Crystal & Space group & Functional & Result \\
\hline
Ag2TeS & P21 & hybrid DFT (HSE06) & calculated E_gap 1.2 eV \\
Th4Si2AsSe & I4/mmm & r2SCAN+rVV10 & ρ × λ (worst axis) 16.4 ×10⁻¹⁶ Ω m² \\